r2SCAN run on AsHgKNaSbSr in Pmc2₁ finished: total magnetic moment per atom = 0.00 μB per atom
r²SCAN+U run on KNiO₂ in P3̄m1 (remark: the magnetic order is undecided) finished: total magnetic moment per atom = 0.25 μB per atom
r2SCAN run on Rh3Bi2S2 in R-3m (remark: the magnetic order is undecided) finished: total magnetic moment per atom = 0.00 μB per atom
r2SCAN run on Co₄MgY in F4̄3m finished: total magnetic moment per atom = 0.93 μB per atom
r2SCAN run on O₂Si in P4̄2₁m finished: total magnetic moment per atom = 0.00 μB per atom
r²SCAN+rVV10 run on Bi₃Pt₂Tl in P3̄m1 finished: total magnetic moment per atom = 0.00 μB per atom
r2SCAN run on AgCd₃ in P6̄m2 finished: total magnetic moment per atom = 0.00 μB per atom
r²SCAN+U run on Ca₂Fe₄GdNaO₂₄Ti₈ in Pmm2 (remark: the magnetic order is undecided) finished: total magnetic moment per atom = 0.57 μB per atom